indium gallium aluminum phosphide (InGaAlP3) (Cc, No. 9)
functional: r²SCAN+D3(BJ)
remark: doubtful
electron effective mass: 0.36 m0

Ti2W7 intermetallic (P-3m1, No. 164), Ta-for-W substitution (next to 4 Ti and 10 W), 1 in 28
functional: rev-vdW-DF2
remark: doubtful: it includes the strain energy of another functional's geometry
substitution energy: 0.1 eV

Li2Bi2ZrO4Se2 (I4/mmm)
functional: MACE-MPA-0 (machine-learned potential)
atomic volume: 16 Å3/atom

Li2CdSiO4 (Pmn21, No. 31)
functional: r2SCAN meta-GGA
cell parameter a: 6.527 Å
b-axis length: 5.313 Å
c lattice constant: 5.043 Å

radium yttrium osmium oxide (Ra2YOsO6) (I4/mmm, No. 139), neutral Y antisite on the Os site, 40-atom cell, from the pure elements
functional: DFT (PBEsol)
remark: not the ground state
energy of formation: -3.7 eV

Ti3MoRu2 (P4/mmm)
functional: PET-OMat-S (machine-learned potential)
bulk modulus: 195 GPa

lutetium vanadium oxide (LuVO4), (001) film, about 8 Å thick (on the ordered crystal's own axes)
functional: DFT (PBEsol)
calculated Eg (direct): 2.427 eV

MgCd4S3Se2 (Cm, No. 8)
functional: HSE06 hybrid DFT
cell parameter a: 21.84 Å
b-axis length: 4.209 Å
c lattice constant: 5.940 Å

MgSnPAs (I212121, No. 24), In-for-Mg substitution, 1 in 10
functional: DFT-LDA
remark: doubtful: it includes the strain energy of another functional's geometry
substitution energy: 1.4 eV

YSeF (P63/mmc), (11-20) surface, 5.9 Å film
functional: r²SCAN+SOC
conduction band minimum below the vacuum level: 3.3 eV

scandium nickel carbide (ScNiC2) (P4/nmm, No. 129)
functional: DFT-LDA
remark: doubtful: it includes the strain energy of another functional's geometry
formation energy per atom: -0.4 eV atom⁻¹

Mo4Se5Te3 (Cm, No. 8), S-for-Se substitution (site 1 of 5), 10% S
functional: HSE06+D3(BJ)
calculated width of the largest electronic gap close to EF: 1.164 eV
calculated E_gap (HOMO-LUMO): 1.164 eV

titanium vanadium carbide (TiVC2), (11-20) film, about 7 Å thick (on the ordered crystal's own axes), with Ta for the outermost V
functional: r2SCAN meta-GGA
electron work function: 3.8 eV

Sc3Al3N2O6 (C2/m, No. 12), neutral N vacancy, 28-atom cell
functional: r2SCAN meta-GGA
net magnetic moment of the simulation cell (spin only): 1 Bohr magnetons
largest local spin magnetic moment μ_spin: 0.182 Bohr magnetons

Ta3Mo4 (R-3m), (0001) surface, 13.0 Å film
functional: HSE06 hybrid DFT
DOS within ~0.2 eV of EF: 0.574 states/eV per atom

Sc4PtIn3 intermetallic (P4/mmm, No. 123)
functional: MACE-MPA-0 (machine-learned potential)
bulk modulus: 67 GPa

Ti6Co5Cu intermetallic (Immm, No. 71), (001) facet, 18.8 Å film
functional: DFT (PBEsol)
γ_surf: 2.0 J m⁻²

tantalum carbide (Ta3C2) (R-3m, No. 166), Zr-for-Ta substitution (6-fold site), 1 in 21
functional: r2SCAN meta-GGA
cell parameter a: 3.143 Å
c lattice constant: 22.47 Å
average distance from the dopant site to its 6 nearest neighbors: 2.288 Å
ΔV_atom/V_atom: 0.816 %

zirconium titanium nitride (Zr4Ti3N7) (P-1, No. 2), neutral Ti antisite on the Zr site (site 1 of 2), 28-atom cell
functional: optB88-vdW
DOS within ~0.4 eV of EF: 0.409 states/eV per atom

Fe4Pt2Pd3 intermetallic (C2/m, No. 12)
functional: HSE06 hybrid DFT
net magnetization: 1.6 μ_B/atom

NbMo3S4Se4 (Pmm2, No. 25), Te-for-Se substitution (next to 3 Mo), 1 in 8
functional: rVV10
DOS within ~0.4 eV of EF: 0.374 states/eV per atom

B-type Y2O3, (001) facet, 5.6 Å film
functional: DFT (PBEsol)
conduction band minimum below the vacuum level: 1.7 eV
measured: Y2O3 (Ia-3): electron affinity 1.84 eV

Mn2Pd6Ag intermetallic (C2/m, No. 12), (100) facet, 16.4 Å film
functional: r2SCAN meta-GGA
remark: not the ground state
γ_surf: 1.7 J m⁻²

Hf2ZrSe2Te4 (P3m1), Sb substituting for Se (next to 3 Zr), 1 in 8
functional: MS-B86bl
remark: doubtful: it includes the strain energy of another functional's geometry
substitution energy: 2.1 eV